Calculated properties

1. HfNbIn [I4mm, No. 107]: r2SCAN computed E_gap 0.00 eV
2. BaBi3 [Pm-3m], (311) surface, 7.6 Å film: HSE12s computed E_gap 0.00 eV
3. Mg₂Zr₂Zn, (001)-oriented film, thickness ≈ 10 Å, indices referred to the ordered cell, Hg substituted for the outermost Mg: optB88-vdW computed E_gap 0.00 eV
4. orthorhombic perovskite SmRhO₃: sX-LDA computed E_gap 2.63 eV
5. La₄Te₂SeS₅ [P1, No. 1]: HSE06 computed E_gap 0.82 eV
6. TaNb₄CN₄ (110) [I4mm, No. 107], 8.8 Å thick film: r2SCAN+SOC computed E_gap 0.00 eV
7. AgCu2Al2In2 [Amm2]: HSE06 computed E_gap 0.00 eV
8. Ta₃W₂C₅ (010) [Immm, No. 71], 4.4 Å thick film: r2SCAN+D3(BJ) computed E_gap 0.00 eV